First-principles data

With r2SCAN+rVV10, we obtain for Ca2Sn3Bi3 (space group P-62m) a DOS at the Fermi level (SOC included) of 0.42 per eV per atom.
With DFT (r2SCAN), we obtain for SnAlS2 (space group R-3m, #166) a DOS at the Fermi level (SOC included) of 0.16 per eV per atom.
With DFT (r2SCAN), we obtain for Sr2AuAl3 (space group Fmmm) a DOS at the Fermi level (SOC included) of 0.56 per eV per atom.
Calculations on In2Ga2Sn (space group C2/m) with DFT (r2SCAN) yield a DOS at the Fermi level (SOC included) of 0.38 per eV per atom.
Calculations on AlAu3Sr2 (space group Fmmm, #69) with DFT (r2SCAN) yield a DOS at the Fermi level (SOC included) of 0.48 per eV per atom.
Calculations on Au6AgMg (space group P-6m2, #187) with DFT (r2SCAN) yield a DOS at the Fermi level (SOC included) of 0.32 per eV per atom.
With r2SCAN+rVV10, we obtain for W2VNbS8 (space group Pmm2, #25) a DOS at the Fermi level (SOC included) of 0.30 per eV per atom and a cohesive energy Ec including the spin-orbit interaction of 5.33 eV per atom.
Calculations on AlIn3Pt12 (space group P4/mmm, #123) with DFT (r2SCAN) yield a DOS at the Fermi level (SOC included) of 0.70 per eV per atom.
Calculations on AuPd12Fe6 (space group R-3, #148) with DFT (r2SCAN) yield a DOS at the Fermi level (SOC included) of 0.62 per eV per atom.
With DFT (r2SCAN), we obtain for Pb3Mg5Rb2 (space group I4/mmm, #139) a DOS at the Fermi level (SOC included) of 0.25 per eV per atom.
Calculations on VHfCAs (space group P63mc, #186) with DFT (r2SCAN) yield a DOS at the Fermi level (SOC included) of 0.18 per eV per atom.
With DFT (r2SCAN), we obtain for Ti2TaAl (space group Cmcm) a DOS at the Fermi level (SOC included) of 0.65 per eV per atom and a cohesive energy Ec including the spin-orbit interaction of 5.37 eV per atom.
Calculations on SnMoHf2 (space group P4/mmm, #123) with DFT (r2SCAN) yield a DOS at the Fermi level (SOC included) of 0.39 per eV per atom.
With DFT (r2SCAN), we obtain for PtCo2 (space group Cmcm, #63) a DOS at the Fermi level (SOC included) of 0.58 per eV per atom and a cohesive energy Ec including the spin-orbit interaction of 4.88 eV per atom.
With DFT (r2SCAN), we obtain for VPd6Bi (space group P4/mmm) a DOS at the Fermi level (SOC included) of 0.58 per eV per atom.
With DFT (r2SCAN), we obtain for RhNiMgSb (space group F-43m, #216) a DOS at the Fermi level (SOC included) of 0.61 per eV per atom.
Calculations on VPt2Se6 (space group P21/m, #11) with r2SCAN+rVV10 yield a DOS at the Fermi level (SOC included) of 0.23 per eV per atom.
With DFT (r2SCAN), we obtain for PdAuO2 (space group C2/m) a DOS at the Fermi level (SOC included) of 0.13 per eV per atom.
Calculations on SnIn3Ba3 (space group C2/m, #12) with DFT (r2SCAN) yield a DOS at the Fermi level (SOC included) of 0.53 per eV per atom.
Calculations on W5VNb6 (space group Immm, #71) with DFT (r2SCAN) yield a DOS at the Fermi level (SOC included) of 0.69 per eV per atom and a cohesive energy Ec including the spin-orbit interaction of 6.74 eV per atom.
Calculations on Ba8As5Te (space group I-4, #82) with r2SCAN+rVV10 yield a DOS at the Fermi level (SOC included) of 0.68 per eV per atom.
Calculations on La5Sb4As (space group I4/mmm, #139) with r2SCAN+rVV10 yield a DOS at the Fermi level (SOC included) of 0.08 per eV per atom.
Calculations on Zn3Au5Ca4 (space group Pm, #6) with DFT (r2SCAN) yield a DOS at the Fermi level (SOC included) of 0.49 per eV per atom.
With r2SCAN+rVV10, we obtain for InGe6Te8 (space group R-3, #148) a DOS at the Fermi level (SOC included) of 0.53 per eV per atom.
Calculations on GaYb3C (space group Pm-3m, #221) with DFT (r2SCAN) yield a DOS at the Fermi level (SOC included) of 3.07 per eV per atom.
Calculations on Zn3Ag2Hf (space group P6/mmm, #191) with DFT (r2SCAN) yield a DOS at the Fermi level (SOC included) of 0.31 per eV per atom.
With r2SCAN+rVV10, we obtain for Pu2Br5 (space group P21/m, #11) a DOS at the Fermi level (SOC included) of 1.19 per eV per atom.
With DFT (r2SCAN), we obtain for CoScSb (space group P-62m, #189) a DOS at the Fermi level (SOC included) of 0.18 per eV per atom.
With r2SCAN+rVV10, we obtain for Y2LaSr3Te6 (space group C2/m, #12) a DOS at the Fermi level (SOC included) of 0.46 per eV per atom.
Calculations on TeSe (space group Pmmn, #59) with r2SCAN+rVV10 yield a DOS at the Fermi level (SOC included) of 0.15 per eV per atom.
Calculations on In4Au3PdLa2 (space group P-4m2, #115) with DFT (r2SCAN) yield a DOS at the Fermi level (SOC included) of 0.56 per eV per atom.
Calculations on Sc3TiSn2N2 (space group P3m1) with DFT (r2SCAN) yield a DOS at the Fermi level (SOC included) of 0.36 per eV per atom.